First-principles data

Formula  Space group  Case  Method  Remark  Result  experiment
hafnon (HfSiO$_{4}$)  -  tungsten interstitial (W$_\text{i}$)  HSE06  a lower state may be missing; spin-orbit coupling matters here, and is left out; less sure for a partly filled d or f shell; the host's gap may be too narrow; this method missed its lab check  (-2/-4) transition level above the valence band 6.19 eV; (-2/-4) transition level below the conduction band 1.03 eV  -
zinc blende SiGe  -  mercury-for-silicon substitution (HgSi), chemically ordered alloy, total spin moment of 2 μ_B in the 0 charge state and 1 μ_B in the -1 charge state  DD-r2SCAN  the spin is unsure  acceptor ionization energy (0/-1) 0.34 eV; (0/-1) acceptor level below the conduction band 0.76 eV  -
vacancy of S in free-standing monolayer PdS2 (pentagonal)  -  -  rev-vdW-DF2  such values missed their lab check  (+1/0) donor level above the valence band -0.36 eV; donor ionization energy (+1/0) 1.66 eV; absolute (+1/0) transition level (vacuum level = 0) -6.14 eV; acceptor ionization energy (0/-1) 1.45 eV; (0/-1) acceptor level below the conduction band -0.15 eV; absolute (0/-1) transition level (vacuum level = 0) -4.33 eV  -
diamond cubic Si  Fd$\bar{3}$m  rhenium interstitial (Re$_\text{i}$), global-minimum configuration found for each charge state  r²SCAN  -  acceptor ionization energy (0/-1) 0.76 eV; linear pressure coefficient of ε(0/-1) − E$_{VBM}$ -12 meV/GPa; pressure coefficient of E$_{C}$ − ε(0/-1) -6 meV/GPa  Si (Fd-3m): defect level below the conduction band = 0.07 eV (for Re, acceptor, interstitial, DLTS)
rhombohedral LiNbO$_{3}$  R3c  phosphorus-for-lithium substitution (PLi)  DD-RSH-CAM  -  (+4/+2) transition level above the valence band 4.34 eV; (+4/+2) transition level below the conduction band 1.95 eV; (+2/+1) double donor level above the valence band 5.11 eV; (+2/+1) double donor level below the conduction band 1.18 eV; (+1/0) donor level above the valence band 5.96 eV; donor ionization energy (+1/0) 0.34 eV  -
wurtzite AlN  -  hydrogen interstitial (H$_\text{i}$)  G₀W₀@r2SCAN + r2SCAN relaxation energies  the host's gap may be too narrow; not converged with the cell's size; not checked against measurements  (+1/-1) transition level above the valence band 3.52 eV  -
C_Se in free-standing monolayer 2H-WSe$_{2}$ under 4% biaxial tensile strain  -  -  HSE06  such values missed their lab check  acceptor ionization energy (0/-1) 1.37 eV; (0/-1) acceptor level below the conduction band 0.11 eV; absolute (0/-1) transition level (vacuum level = 0) -4.22 eV  -
sinoite (Si$_{2}$ON$_{2}$)  -  phosphorus-for-oxygen substitution (PO)  G₀W₀@r2SCAN + r2SCAN relaxation energies  an unsure finite-size correction; the carriers may be the host's own; a charge may not be stable; the host's gap may be too narrow; not converged with the cell's size; not checked against measurements  (+3/+2) triple donor level above the valence band 0.98 eV  -
diamond (C)  -  substitutional gallium dopant (GaC), spin state with total moment 1 μB for defect charge 0 and 0 μB for defect charge -1  DD-r2SCAN  -  acceptor ionization energy (0/-1) 1.13 eV; (0/-1) acceptor level below the conduction band 4.46 eV  -
N on O's site in amorphous In-Ga oxide (In:Ga = 2:1)  -  at an O site originally bonded to Ga at 1.87 Å, Ga at 1.92 Å, In at 2.24 Å  HSE06  a learned potential made the glass; not checked against measurements, and a related check on crystals missed; one site in one model; may include the glass's own relaxation  (+1/-1) transition level above the valence band 2.19 eV  -
2H-MoSe$_{2}$  P6$_{3}$/mmc  nitrogen interstitial (N$_\text{i}$)  DD-RSH-CAM  a lower state may be missing; this method missed its lab check  acceptor ionization energy (0/-1) 0.67 eV; (0/-1) acceptor level below the conduction band 0.71 eV  -
adatom of H on free-standing monolayer WS2 (2H) under 4% biaxial tension  -  -  dielectric-dependent range-separated hybrid r2SCAN  a shallow level, mostly set by the cell's size; depends on the cell's size; the same atoms are lower as another defect; such values missed their lab check  (+1/0) donor level above the valence band 1.14 eV; donor ionization energy (+1/0) 0.77 eV; absolute (+1/0) transition level (vacuum level = 0) -5.03 eV  -
YAl3N4  Cm  P on Y's site, an ordered alloy  HSE06  the host's gap may be too narrow  (+2/0) transition level above the valence band 3.51 eV; (+2/0) transition level below the conduction band 0.23 eV  -
beta-Si3N4  P63/m  B on Si's site next to interstitial H, net spin 1 μB at charge -1 and 0 μB at charge -2, in a metastable form at charge -1  HISS  it has rearranged away from the named sites; one charge is never the lowest (negative U); the pair isn't bound at some charges; this method missed its lab check  (-1/-2) double acceptor level above the valence band 2.71 eV; (-1/-2) double acceptor level below the conduction band 3.92 eV  -
3C-SiC  F-43m  vanadium (V, which isn't a vacancy) on C's site  r2SCAN with HSE06 band edges  less sure for a partly filled d or f shell; an unsure finite-size correction; this method missed its lab check  (+3/+2) triple donor level above the valence band 0.84 eV; (+3/+2) triple donor level below the conduction band 1.38 eV  -
orthorhombic As1 Ge1 Se1  Pnna  silicon interstitial (Si$_\text{i}$)  G₀W₀@r2SCAN + r2SCAN+rVV10 relaxation energies  a lower state may be missing; not converged with the cell's size; not checked against measurements  (+2/+1) double donor level above the valence band 0.77 eV  -